Computed values

r2SCAN + a Boltzmann size-effect model predicts that HfIr3 [Pm-3m] ((110) top surface, current along [001], single crystal with fully diffuse surfaces) (remark: not checked against measurements; its bulk resistivity comes from a calculation that missed its lab check) has a resistivity of a 5 nm wide square wire at 295 K of 28.7 μΩ-cm, a resistivity of a 10 nm wide square wire at 295 K of 19.6 μΩ-cm and a resistivity of a 20 nm wide square wire at 295 K of 15.0 μΩ-cm.
r2SCAN + a Boltzmann size-effect model gives C49 TiSi2 [Cmcm] ((010) top surface, current along [100], single crystal with fully diffuse surfaces) (remark: not checked against measurements; its bulk resistivity comes from a calculation that missed its lab check) a resistivity of a 5 nm wide square wire at 295 K of 41.7 μΩ-cm, a resistivity of a 10 nm wide square wire at 295 K of 27.9 μΩ-cm and a resistivity of a 20 nm wide square wire at 295 K of 20.7 μΩ-cm.